Simulation summary

Within LC-ωPBE, a threefold-coordinated Ge atom bonded to three Si atoms near the interface of strain-relaxed Si<sub>0.75</sub>Ge<sub>0.25</sub>(001) with SiO<sub>2</sub> (0.5 Å into the Si0.75Ge0.25 from interface 2, total charge 0, reaction: Ge• + H2O → Ge-OH + H) (remark: one path at one site in one model; the released atom ends up bonded, not free; the products have a lower arrangement; not checked against measurements) is found to have a relative energy of the final state (zero: separated neutral dangling bond and H<sub>2</sub>O gas molecule) of 1.32 eV.